Simulation summary

formula	system	theory	remark	initial-state contribution to the Ga 1s binding energy shift from the average over Ga atoms in the defect-free film [eV]	Ga 1s binding energy shift without final-state effects, relative to the same atom in the absence of the defect [eV]
a-InGaZnO (In:Ga:Zn = 1:2:1)	Ga atom (bonded to 6 O; 3.80 Å from the defect) at an O vacancy holding one H (charge +1; as H on metal; the missing O was bonded to 1 In, 2 Ga and 1 Zn; nearest metals Ga at 1.8 Å, In at 2.0 Å, Ga at 2.5 Å, Zn at 2.6 Å and Ga at 3.7 Å)	r2SCAN	not checked against measurements; a learned potential made the glass; without the cell's charged background, about 0.2 eV higher per unit of positive charge; with the core hole its sign may differ	-0.44	0.06
a-InGaZnO4 (cooling rate 3 K/ps)	Ga atom (bonded to 4 O; 2.47 Å from the defect) at an O vacancy holding one H (charge -1; as H on metal; the missing O was bonded to 3 In; nearest metals In at 1.9 Å, In at 1.9 Å, In at 2.0 Å, Zn at 2.9 Å and Ga at 3.5 Å)	r2SCAN	not checked against measurements; a learned potential made the glass; metals trap two of the electrons, and in HSE06 such forms are almost never as stable as charge +1; includes a lasting rearrangement of the glass; without the cell's charged background, about 0.2 eV higher per unit of positive charge; with the core hole its sign may differ	0.04	-0.22
amorphous Ga-Zn-O with Ga:Zn = 1:5	Ga atom (bonded to 4 O; 3.27 Å from the defect) at interstitial H (charge -1; as H on metal; nearest metals Zn at 1.6 Å, Zn at 1.8 Å, Zn at 2.6 Å, Ga at 2.9 Å and Zn at 3.2 Å)	r2SCAN	not checked against measurements; a learned potential made the glass; usually not the lowest form at this charge; without the cell's charged background, about 0.2 eV higher per unit of positive charge; with the core hole its sign may differ	0.26	0.00
amorphous In-Ga-O with In:Ga = 1:2	Ga atom (with a share of the trapped electrons; neighbours O at 1.88, 1.88 and 1.92 Å; nearest metal In at 2.68 Å; 1.49 Å from the defect) at an O vacancy (charge 0; the missing O was bonded to 2 In and 2 Ga; nearest metals Ga at 1.5 Å, In at 1.9 Å, In at 2.3 Å, Ga at 2.5 Å and Ga at 3.4 Å)	r2SCAN	not checked against measurements; a learned potential made the glass; with the core hole its sign may differ	-0.25	0.05